{"formula": "InAl3Te4", "sg": "P63mc", "xc": "DD-PBE0", "calculated largest energy gap near the Fermi level [eV]": 1.472, "calculated occupied-unoccupied gap [eV]": 1.472}
{"formula": "(0 0 1)-oriented BeP2 surface", "sg": "C2/c", "case": "film 11.2 angstroms in thickness", "xc": "HISS", "calculated energy gap [eV]": 1.62}
{"formula": "(0 1 0)-oriented PtSn4-type IrSn4 surface", "case": "film 5.7 angstroms in thickness", "xc": "HSE06", "electron work function [eV]": 4.24}
{"formula": "NiCo3Al2", "sg": "P4/mmm", "xc": "LDA", "net spin moment [μB per atom]": 0.36}
{"formula": "Ti5AlPb2", "sg": "I4/mcm", "case": "(100) surface, 10.6 Å film", "xc": "PET-MAD-S 1.6 (machine-learned potential)", "surface energy [J/m2]": 1.59}
{"formula": "(1 0 0)-oriented YbAu2Si2 surface", "sg": "I4/mmm", "case": "film 4.3 angstroms in thickness", "xc": "MACE-MPA-0 (machine-learned potential)", "surface energy [J/m2]": 0.82}
{"formula": "Pd3Te3Se", "sg": "Cm", "xc": "SevenNet-0 (machine-learned potential)", "remark": "doubtful: it relaxed to a cell whose proportions differ from the given one's by over 8%", "maximum phonon frequency at Γ (simulation cell) [cm^-1]": 142.7, "ΔE_mix vs. C2/m Pd3Te4 and C2/m Pd3Se4 [meV per atom]": -7.242}
{"formula": "Mg3La4Ge", "sg": "P4/mmm", "xc": "PBEsol", "calculated energy gap [eV]": 0.00}
{"formula": "(0 0 1)-oriented SrZrO3 surface", "sg": "C2/c", "case": "film 11.1 angstroms in thickness", "xc": "PBEsol", "surface energy [J/m2]": 1.00}
{"formula": "(1 1 0)-oriented KAgC2 surface", "sg": "P4/mmm", "case": "film 6.0 angstroms in thickness", "xc": "PBEsol", "IP [eV]": 5.27}
{"formula": "Sc3InAl2N6", "sg": "P2/m", "case": "neutral N vacancy (V_N) (next to 4 Al and 2 Sc), 24 atoms per supercell", "xc": "r2SCAN", "mean radial displacement of the defect's first coordination shell (positive outward) [Å]": 0.038, "largest atomic shift in the host crystal [Å]": 0.103}
{"formula": "SiGe", "sg": "Pmmn", "case": "Ga at the Si position (Ga_Si), sublattice concentration 1/16", "xc": "r2SCAN", "substitution energy [eV]": 0.28}